Ti20.3Al6.2Zr6.2Si1.7O65.6 glass was studied in r²SCAN+rVV10 (remark: a learned potential made the glass), where its mean Born charge (Al) equals 3.18 e, its mean Born charge (O) equals -2.41 e, its mean Born charge (Si) equals 3.70 e, its mean Born charge (Ti) equals 4.90 e and its mean Born charge (Zr) equals 5.33 e.
Within r²SCAN+rVV10, Hf16.1Al10.5Si8.4O64.9 glass (remark: a learned potential made the glass) is found to have a mean Born charge (Al) of 2.95 e, a mean Born charge (Hf) of 4.66 e, a mean Born charge (O) of -2.07 e and a mean Born charge (Si) of 3.44 e.
Within r²SCAN+rVV10, Nb11.1Al2.2Te18.5O68.2 glass (remark: a learned potential made the glass) is found to have a mean Born charge (Al) of 3.45 e, a mean Born charge (Nb) of 6.11 e, a mean Born charge (O) of -2.30 e and a mean Born charge (Te) of 4.35 e.
Within r²SCAN+rVV10, B27.2Ca9.2Si7.5O38.1N17.9 glass (remark: a learned potential made the glass) is found to have a mean Born charge (B) of 2.08 e, a mean Born charge (Ca) of 2.41 e, a mean Born charge (N) of -2.00 e, a mean Born charge (O) of -1.75 e and a mean Born charge (Si) of 3.18 e.
Al11.4Ti8.8B8.4Si8.1O63.4 glass was studied in r²SCAN+rVV10 (remark: a learned potential made the glass), where its mean Born charge (Al) equals 2.86 e, its mean Born charge (B) equals 2.41 e, its mean Born charge (O) equals -1.84 e, its mean Born charge (Si) equals 3.47 e and its mean Born charge (Ti) equals 4.10 e.
Within r²SCAN+rVV10, germanium-silicon-tellurium glass (17 at.% Ge, 41 at.% Si and 42 at.% Te) (remark: a learned potential made the glass) is found to have a mean Born charge (Ge) of 1.22 e, a mean Born charge (Si) of 0.87 e and a mean Born charge (Te) of -1.22 e.
Sn14.8In10.4Al9.3Ga2.6O63 glass was studied in r²SCAN+rVV10 (remark: a learned potential made the glass), where its mean Born charge (Al) equals 2.91 e, its mean Born charge (Ga) equals 2.99 e, its mean Born charge (In) equals 3.33 e, its mean Born charge (O) equals -2.04 e and its mean Born charge (Sn) equals 4.01 e.
Within r²SCAN+rVV10, Zn28.8In16.9O54.2 glass (remark: a learned potential made the glass) is found to have a mean Born charge (In) of 3.15 e, a mean Born charge (O) of -2.10 e and a mean Born charge (Zn) of 2.10 e.
Al32.6Si10.9O28.3N28.3 glass was studied in r²SCAN+rVV10 (remark: a learned potential made the glass), where its mean Born charge (Al) equals 2.74 e, its mean Born charge (N) equals -2.33 e, its mean Born charge (O) equals -2.02 e and its mean Born charge (Si) equals 3.08 e.
Within r²SCAN+rVV10, Zr18.6Hf9.3Al6.5O65.6 glass (remark: a learned potential made the glass) is found to have a mean Born charge (Al) of 3.07 e, a mean Born charge (Hf) of 4.93 e, a mean Born charge (O) of -2.44 e and a mean Born charge (Zr) of 5.08 e.
Within r²SCAN+rVV10, Ta26.3La3.2O70.5 glass (remark: a learned potential made the glass) is found to have a mean Born charge (La) of 4.62 e, a mean Born charge (O) of -2.44 e and a mean Born charge (Ta) of 5.99 e.
Within r²SCAN+rVV10, Sn15.8In12.2Ga8.8O63.2 glass (remark: a learned potential made the glass) is found to have a mean Born charge (Ga) of 3.09 e, a mean Born charge (In) of 3.35 e, a mean Born charge (O) of -2.09 e and a mean Born charge (Sn) of 4.04 e.